Calculated properties

CH3NCCH adsorbed on Al/Cu-terminated θ-CuAl2(101) / rev-vdW-DF2 (remark: this method missed its lab check) / ΔEf (vs. CH4(g), NH3(g), H2(g)): 3.74 eV
C atom adsorbed on Ir(111) at a CO precoverage of 7.8 nm⁻², supercell area of 1.03 nm² / optB88-vdW//rev-vdW-DF2 (remark: the same calculation in rev-vdW-DF2 missed its lab check on clean surfaces) / E_f (vs. CH4(g), H2(g)): 1.90 eV / change in adsorbate binding energy from the clean surface (positive = weakened, negative = strengthened): 0.44 eV
H atom adsorbed on Rh(211) at a H precoverage of 10.1 nm⁻², supercell area of 1.78 nm² / rev-vdW-DF2 (remark: this method missed its lab check on clean surfaces) / E_form (ref. H2(g)): -0.40 eV
interstitial O near the interface of SiO2 on 4H-SiC(11-20), 3.5 Å into the amorphous SiO2 from interface 1, bonded to 1 O + 1 Si at charge +1, bonded to 2 Si at charge -2, Fermi level at the VBM of 4H-SiC, against O2 molecules / HISS (remark: one site in one model; the defect moves or rebonds away from this site; not checked against measurements) / formation energy of the -1 charge state: 3.38 eV
SiH2I* on Ni/Si-terminated NiSi(111) bearing 1.9 pre-adsorbed N,N′-dimethylacetamidinate (Me-amd) ligands per nm², 1.54 nm² cell, Me-amd: N,N'-dimethylacetamidinate / optB88-vdW//rev-vdW-DF2 (remark: the same calculation in rev-vdW-DF2 missed its lab check on clean surfaces; the layer rearranges into a higher form than its reference, and a lower one may exist; the search may have missed a lower arrangement of the layer) / ΔEf (vs. SiH4(g), HI(g), H2(g)): -1.96 eV
CH2CH2I* on PF3-precovered Mo(110), 3.6 PF3 nm⁻², supercell area of 1.12 nm² / rev-vdW-DF2 (remark: this method missed its lab check on clean surfaces) / ΔEf (vs. CH4(g), HI(g), H2(g)): -0.25 eV
Si vacancy near the interface of nitrided SiO2 on Si(110), 8.4 Å inside the Si as measured from interface 1, site with 4 bonds to Si, EF = 0 (VBM of Si), relative to elemental Si / HSE06 (remark: one site in one model; not checked against measurements) / formation energy of the +2 charge state: 4.13 eV / formation energy of the +1 charge state: 4.06 eV / formation energy of the 0 charge state: 4.14 eV / formation energy of the -1 charge state: 4.91 eV / formation energy of the -2 charge state: 5.74 eV
Al-terminated NiAl(100) slab with adsorbed cyclo[C(CH2CH3)CH2CH2CH2CH2] / r²SCAN+rVV10//rev-vdW-DF2 (remark: the same calculation in rev-vdW-DF2 missed its lab check) / E_f (vs. CH4(g), H2(g)): 4.88 eV